Simulation summary

We ran RPBE//r2SCAN+rVV10 on the reaction O-H* + ZrBr4 → O-ZrBr3* + HBr (first ligand exchange) on (101) surface of α-cristobalite SiO₂ with 4.9 Q³ silanols per nm² (periodic cell with a 1.63 nm² cross section) (remark: not checked against measurements) and found that its adsorption energy before reaction (negative if bound) is 0.35 eV, its reaction energy (from the separated reactants to the separated products) is 0.28 eV, its reaction energy (from the separated reactants to the separated products, at the best site found) is 0.25 eV, its reaction energy (from the separated reactants to the adsorbed products, before desorption) is 0.39 eV and its desorption energy of the gaseous product is -0.11 eV.